gaseous Si(nBu)Cl2, name: butyldichlorosilicon by binary-encounter-Bethe (BEB) theory on G0W0 levels//ωB97X-D3(BJ) (remark: not checked against measurements) → total ionisation cross section σ$_{ion}$ for 10 eV electrons 0.188 Å², total ionisation cross section σ$_{ion}$ for 12 eV electrons 0.525 Å², total ionisation cross section σ$_{ion}$ for 15 eV electrons 2.93 Å², total ionisation cross section σ$_{ion}$ for 20 eV electrons 8.11 Å², total ionisation cross section σ$_{ion}$ for 30 eV electrons 15.3 Å², total ionisation cross section σ$_{ion}$ for 50 eV electrons 20.8 Å²
gaseous LaOF, name: fluorooxolanthanum by binary-encounter-Bethe (BEB) theory on G0W0 levels//ωB97X-D3(BJ) (remark: not checked against measurements) → total ionisation cross section σ$_{ion}$ for 10 eV electrons 0.316 Å², total ionisation cross section σ$_{ion}$ for 12 eV electrons 1.03 Å², total ionisation cross section σ$_{ion}$ for 15 eV electrons 2.31 Å², total ionisation cross section σ$_{ion}$ for 20 eV electrons 4.09 Å², total ionisation cross section σ$_{ion}$ for 30 eV electrons 6.46 Å², total ionisation cross section σ$_{ion}$ for 50 eV electrons 8.78 Å²
gaseous SnMe2(NH2)2, name: diamidodimethyltin by binary-encounter-Bethe (BEB) theory on G0W0 levels//ωB97X-D3(BJ) (remark: not checked against measurements) → total ionisation cross section σ$_{ion}$ for 10 eV electrons 0.146 Å², total ionisation cross section σ$_{ion}$ for 12 eV electrons 0.935 Å², total ionisation cross section σ$_{ion}$ for 15 eV electrons 2.68 Å², total ionisation cross section σ$_{ion}$ for 20 eV electrons 6.52 Å², total ionisation cross section σ$_{ion}$ for 30 eV electrons 11.7 Å², total ionisation cross section σ$_{ion}$ for 50 eV electrons 15.7 Å²
gaseous PBr, name: phosphorus monobromide by binary-encounter-Bethe (BEB) theory on G0W0 levels//ωB97X-D3(BJ) (remark: not checked against measurements) → total ionisation cross section σ$_{ion}$ for 10 eV electrons 0.156 Å², total ionisation cross section σ$_{ion}$ for 12 eV electrons 0.638 Å², total ionisation cross section σ$_{ion}$ for 15 eV electrons 2.10 Å², total ionisation cross section σ$_{ion}$ for 20 eV electrons 4.19 Å², total ionisation cross section σ$_{ion}$ for 30 eV electrons 6.67 Å², total ionisation cross section σ$_{ion}$ for 50 eV electrons 8.13 Å²